Simulation summary

near-interface hydrogen interstitial in HfO2/SiO2/strained Si0.5Ge0.5(001) (lattice-matched in plane to Si), 6.7 Å into the Si0.5Ge0.5 from interface 1, the upper (001) face of Si0.5Ge0.5 against SiO2, bonded to 1 Ge + 1 Si at charge +1, bonded to 1 Si at charge -1 by HISS (remark: one site in one model; a metastable level in HSE06; the same calculation in HSE06 missed its lab check) → ε(0/-1) − E_VBM, Si0.5Ge0.5 0.25 eV
O vacancy near the SiO2/Si0.5Ge0.5(001) interface, with Si0.5Ge0.5 strained to Si, 0.7 Å into the amorphous SiO2 from interface 2, at a site bonded to 2 Si by TASK (remark: one site in one model; one charge is only metastable; includes a wider rearrangement of the stack; the carrier is trapped on other atoms nearby; not converged with the cell's size; the same calculation in HSE06 missed its lab check) → ε(0/-2) − E_VBM, Si0.5Ge0.5 1.65 eV, ε(-1/-2) − E_VBM, Si0.5Ge0.5 0.89 eV
interstitial H near the interface of pseudomorphic Si0.5Ge0.5 on Si(001), 4.1 Å into the Si from interface 1, bonded to 2 Si at charge +1, bonded to 1 Si at charge -1 by HISS (remark: one site in one model; the same calculation in HSE06 missed its lab check) → ε(+1/-1) − E_VBM, Si0.5Ge0.5 0.51 eV